Calculated properties

| crystal | symmetry | case | theory | average nearest-neighbor outward relaxation at the defect site [Å] | maximum host-atom displacement Δr_max [Å] |
|---|---|---|---|---|---|
| ordered In0.6Al0.4N | #44 | point defect V(Al)×, 30 atoms/cell | r²SCAN | 0.320 | 0.370 |
| MgIn2Bi | #123 | point defect Bi(In)×, 32 atoms/cell | r²SCAN | 0.076 | 0.176 |
| Pt2Cu3Zn3 | #47 | point defect V(Zn)× (site 1 of 3), 32 atoms/cell | r²SCAN | -0.037 | 0.061 |
| Sc2In2GaN5 | #160 | point defect V(N)× (site 3 of 5), 30 atoms/cell | GGA-PBEsol | 0.029 | 0.104 |
| NbW3Mo2 | #123 | point defect V(Mo)×, 24 atoms/cell | r²SCAN | -0.029 | 0.044 |
| WMo3S3Se5 | #8 | point defect V(Mo)× (next to 4 S and 2 Se), 24 atoms/cell | r2SCAN+D3(BJ) | 0.026 | 0.413 |
| ordered CdS0.25Se0.75 | #38 | point defect V(Cd)× (next to 4 Se), 32 atoms/cell | r²SCAN | -0.193 | 0.216 |
| CaPd4Al6 | #187 | point defect Pd(Al)× (12-fold site), 33 atoms/cell | r²SCAN | -0.003 | 0.157 |
| Ca7In3O2 | Cmmm | neutral O vacancy, 24-atom cell | r²SCAN | 0.083 | 0.131 |
| Y5Ir2In4 | #55 | point defect In(Ir)×, 44 atoms/cell | r²SCAN | 0.146 | 0.193 |
| SrPdTe | #194 | point defect Pd(Te)×, 24 atoms/cell | r²SCAN | -0.014 | 0.061 |
| InGaAsSb | #31 | point defect V(As)×, 32 atoms/cell | r²SCAN | -0.545 | 2.670 |
| Na4MgSi2Se6 | #5 | point defect Se(Na)× (site 1 of 4), 26 atoms/cell | r²SCAN | -0.016 | 0.367 |
| Zn2SSe | P1 | neutral Zn-on-Se antisite (site 2 of 3), 36-atom cell | r²SCAN | 0.029 | 0.128 |
| Cu6TaVTe8 | #115 | point defect Vac(Te)× (next to 3 Cu and 1 Ta), 32 atoms/cell | r²SCAN | -0.220 | 0.738 |
| Ag2IrF6 | #162 | point defect V(F)×, 27 atoms/cell | r²SCAN | -0.116 | 0.265 |